First-principles data

With MS2, we obtain for MgSeO (P2₁3, cubic) (remark: doubtful: it includes the strain energy of another functional's geometry) a ΔE_mix vs. Pa3̄ MgO₂ and Pa3̄ MgSe₂ of 11.45 meV atom⁻¹.